Calculated properties

Compound	Method	Minimum adatom–O distance at the TS of the lowest-barrier hop [Å]	zTS − z_top(clean) for the lowest-barrier hop [Å]	q_Bader at the saddle point of the easiest hop [e]	Absolute Hirshfeld spin moment of the adatom at the saddle point of the easiest hop [μ_B]
a single Ti adatom on bare wurtzite ZnO(10-10)	r²SCAN+rVV10	1.80	1.61	1.05	1.89
a single Sb adatom on bare MgO(100)	r²SCAN+rVV10	3.34	2.99	-0.06	2.61